Simulation summary

- NaTlFe2S4 in Cm: SCAN (remark: not the ground state; doubtful: it includes the strain energy of another functional's geometry) energy of mixing ΔE_mix (reference states: TlFeS2 and NaFeS2, both in space group C2/m) 28.72 meV per atom